## gas-phase reaction InH3(SMe2) → InH3 + Me2S
PBE0-D3(BJ) results
In-S internuclear distance to the outgoing ligand in the undissociated reactant: 2.721 Å
sum of Wiberg-Mayer bond orders to the leaving ligand: 0.45
relaxed force constant of the bond that breaks: 50 N/m
sum of Bader atomic charges over the leaving ligand in the reactant: 0.12 e
non-ZPE-corrected dissociation energy to fragments in their unrelaxed geometries: 82 kJ mol⁻¹

## the gas-phase reaction InMe2(SMe) → InMe2 + SMe
PBE0-D3(BJ) results
In-S internuclear distance to the outgoing ligand in the undissociated reactant: 2.401 Å
sum of Wiberg-Mayer bond orders to the leaving ligand: 1.01
relaxed force constant of the bond that breaks: 168 N/m
sum of Bader atomic charges over the leaving ligand in the reactant: -0.49 e
non-ZPE-corrected dissociation energy to fragments in their unrelaxed geometries: 318 kJ mol⁻¹

## gas-phase reaction InMe2(SH) → InMe2 + SH
PBE0-D3(BJ) results
In-S internuclear distance to the outgoing ligand in the undissociated reactant: 2.414 Å
sum of Wiberg-Mayer bond orders to the leaving ligand: 1.00
relaxed force constant of the bond that breaks: 163 N/m
sum of Bader atomic charges over the leaving ligand in the reactant: -0.52 e
non-ZPE-corrected dissociation energy to fragments in their unrelaxed geometries: 347 kJ mol⁻¹